Computed values

Formula  System  Method  Remark  Zero-point energy term ΔZPE in the reaction barrier from the adsorbed state [eV]  Zero-point correction to the barrier measured from the separated reactants [eV]
Ge(111):H (1 H per top Ge)  etch step (*Ge)SiBr3 + HF(g) + H2O(g) → *GeH + H2O(g) + SiBr3F(g) (HF breaking the last Si-Ge back bond, with H2O as the proton's relay), 1.25 nm² cell  r2SCAN+rVV10  the saddle covers only a later part of the step  -0.01  0.14